Simulation summary

formula, space group, method, result
ordered Zr₀.₅Ti₀.₅Li, Imma, DFT-PBEsol, density 3.247 g/cm³; mean distance to the nearest neighbour 2.886 Å; lattice constant a 4.127 Å; lattice constant b 4.173 Å; lattice constant c 18.17 Å; mean distance from Zr to its 12 nearest neighbours 3.006 Å
Hg₈SSeTe₆, Pmm2, DFT (r2SCAN), density 7.679 g/cm³; mean distance to the nearest neighbour 2.736 Å; lattice constant a 9.131 Å; lattice constant b 9.146 Å; lattice constant c 6.425 Å; mean distance from Hg to its 4 nearest neighbours 2.796 Å
Nb₄P₄Se₃S, C2, DFT-PBEsol, density 6.335 g/cm³; mean distance to the nearest neighbour 2.487 Å; lattice constant a 5.881 Å; lattice constant b 12.25 Å; lattice constant c 5.880 Å; β of the conventional cell 108.8 °
TaNbSe₈I, I422, DFT-PBEsol, density 6.039 g/cm³; mean distance to the nearest neighbour 2.522 Å; lattice constant a 9.435 Å; lattice constant c 12.76 Å; mean distance from Ta to its 8 nearest neighbours 2.647 Å; mean distance from Nb to its 8 nearest neighbours 2.647 Å